Computed values

With DFT (r2SCAN), we obtain for HfTaSb in I4/mmm a bare intraband plasma frequency ħω_p of 3.40 eV, a smallest principal Drude plasma energy ħω_p of 2.46 eV, a lowest plasmon frequency of 19.00 eV, an αs (opaque sample) of 47 %, a visible light transmittance of a 10 nm film of 22 % and a hyperbolic window width of 0.00 eV. With DFT (r2SCAN), we obtain for Fr2EuF4 in I4/mmm a Eu local moment of 6.68 Bohr magnetons. With DFT (r2SCAN), we obtain for langasite-type lanthanum gallogermanate a mean net atomic charge of La from Bader analysis of 2.24 e, a mean net atomic charge of Ga from Bader analysis of 1.92 e, a mean net atomic charge of Ge from Bader analysis of 2.53 e and a mean net atomic charge of O from Bader analysis of -1.35 e. Calculations on Rb3ScAs2 in Ibam with r2SCAN+rVV10 yield an effective mass of electrons of 0.45 mₑ. With r2SCAN+rVV10, we obtain for AgSb2Te3 in Immm an imaginary part of the interband dielectric function at 3 eV of 7.9 and an imaginary part of the interband dielectric function at 5 eV of 2.8. With DFT (r2SCAN), we obtain for La3Pt8Ga3 in C2/m a formation enthalpy of -1.07 eV/atom. Calculations on ZrNiRhAu in Pmmm with DFT (r2SCAN) yield a total DOS at the Fermi energy calculated with SOC of 0.14 per eV per atom. Calculations on La6Pd2Au in Immm with DFT (r2SCAN) yield a density of states at the Fermi energy of 0.93 per eV per atom. With DFT (r2SCAN), we obtain for SrYAgF6 in P-31c a mean net atomic charge of Ag from Bader analysis of 0.77 e, a mean net atomic charge of Sr from Bader analysis of 1.75 e, a mean net atomic charge of Y from Bader analysis of 2.38 e and a mean net atomic charge of F from Bader analysis of -0.82 e. With DFT (r2SCAN), we obtain for Sc2Al3Si2 in C2/m a Sc 3d orbital occupancy per atom of 2.1, a mean energy of the filled scandium 3d states measured from the Fermi level of -2.07 eV, an Al 3p orbital occupancy per atom of 2.2, a mean energy of the filled aluminum 3p states measured from the Fermi level of -4.09 eV, a Si 3p orbital occupancy per atom of 3.1 and a mean energy of the filled silicon 3p states measured from the Fermi level of -3.87 eV. With DFT (r2SCAN), we obtain for Yb(SeO3)F in P21/c a formation enthalpy of -2.37 eV/atom. With r2SCAN+rVV10, we obtain for PbSe3 in Pnma a lightness in the CIE L*a*b* color space of 68, an a* of 1, a colour coordinate b* of -2 and a metric chroma C*ab of 2. Calculations on Mg5Bi in R32 with DFT (r2SCAN) yield a ratio of absorption cross-section to particle volume for a small sphere suspended in water at wavelengths of 400 to 700 nm of 7.7 μm²/μm³ and a ratio of absorption cross-section to particle volume for a small sphere suspended in water at wavelengths of 700 to 1350 nm of 2.2 μm²/μm³. With DFT (r2SCAN), we obtain for Sc2Rh2In3 in C2/m an optical dielectric constant (real part, 633 nm) of 2.6 and an imaginary part of the dielectric function at 633 nm of 15. Calculations on PbCePuO2 in I4mm with DFT (r2SCAN) yield a theoretical electronic band gap Eg with SOC included of 0.00 eV. With DFT (r2SCAN), we obtain for Nb3Mo5 in Im-3m a bare intraband plasma frequency ħω_p of 7.74 eV, a lowest plasmon frequency of 11.15 eV, a plasmonic quality factor −ε1/ε2 at 633 nm of 0.09, an αs (opaque sample) of 32 %, a visible light transmittance of a 10 nm film of 16 % and an avg. Im ε_inter for λ from 800 to 2500 nm of 32.